Computed values

| compound | case | theory | remark | ionization energy [eV] |
|---|---|---|---|---|
| HfS2 (hafnium sulfide) | 2D sheet, +1% uniaxial strain along a shortest lattice vector | PBEsol | - | 6.43 |
| InGaSe2 | sheet | SCAN | doubtful | 6.08 |